First-principles data

Compound; System; Theory; Remark; Result
clean TiN(100); "reaction Mo(MeCp)(CO)2(NO) → O* + C8H7MoNO2* (Mo(MeCp)(CO)2(NO) = dicarbonyl(methylcyclopentadienyl)(nitrosyl)molybdenum) at a full inhibitor layer of acetylacetone (enol) (bound by Hacac → C5H7O2* + ½ H2; 3.4 per nm²), less one molecule per cell,, lateral cell area: 1.78 nm²"; r2SCAN+rVV10; -; "transition-state Bader charge of the reacting Ti atom 2.01 e; transition-state Bader charge of the reacting N atom -0.88 e; transition-state Bader charge of the reacting O atom -0.87 e"
bare C54-TiSi2(001); "reaction SiMe2(NMe2)2 → SiMe2(NMe2)* + NMe2* (with further changes of bonds; SiMe2(NMe2)2 = bis(dimethylamino)dimethylsilane), 1.57 nm² cell"; r2SCAN+rVV10; "other bonds change too; the slab has a lower form"; "transition-state Bader charge of the reacting Ti atom 1.40 e; transition-state Bader charge of the reacting Si atom 2.45 e; transition-state Bader charge of the reacting N atom -1.36 e"